Calculations on a two-dimensional (2D) nanosheet of PuBr3-type neodymium bromide (thickness 1 layer) with rVV10 (remark: doubtful) yield a m_e* of 3.08 mₑ.

Calculations on triclinic In₂TeS₅ (space group P1, #1) with PBEsol (remark: doubtful) yield a m_e* of 0.88 mₑ.